Computed values

- gamma′-Ni3Al (space group No. 221), (001)-plane biaxial strain: +1.6%, cell clamped out of plane: HSE06 hybrid DFT computed band gap 0.0 eV; vs experiment: unstrained Ni3Al (Cu3Au type, Pm-3m): band gap = 0 eV (a metal, no gap)